{"compound": "short-circuited TiN(111)/Hf₀.₅Zr₀.₅O₂(001)/TiN(111) capacitor with a polar Pca2_1 film and Ti-terminated electrodes", "system": "8 cation planes thick, ordered alloy, rock-salt TiN strained to fit the film, abrupt single-domain model, polarization counted from cubic fluorite, with 1/2 O removed for each outermost cation at its top interface, polarized away from the top interface, at the interface that the polarization points toward", "method": "r2SCAN+rVV10", "remark": "not checked against measurements; the film became distorted at an interface; the film reconstructed here", "O(film)–Ti(electrode) contacts per unit interface area [per nm²]": 22.7, "d_min(O_film–Ti_electrode) [Å]": 2.09, "average contact length d_avg from oxygen in the film to titanium in the electrode [Å]": 2.18, "Hf(film)–Ti(electrode) contacts per unit interface area [per nm²]": 12.6, "d_min(Hf_film–Ti_electrode) [Å]": 2.87, "average contact length d_avg from hafnium in the film to titanium in the electrode [Å]": 3.27}